Simulation summary

formula  symmetry  functional  remark  ΔH_mix relative to RbSrCl3 (P4/mbm) and KSrCl3 (P4/mbm) [meV atom⁻¹]
orthorhombic ordered K0.5Rb0.5SrCl3  Cmmm  PBE+D3(BJ)+SOC  doubtful: it includes the strain energy of another functional's geometry  0.591